First-principles data

r2SCAN+rVV10 predicts that β-PbF2 has a magnetic moment per atom of 0.00 μ_B/atom. DFT (r2SCAN) gives LaMgPd in P-62m a magnetic moment per atom of 0.00 μ_B/atom.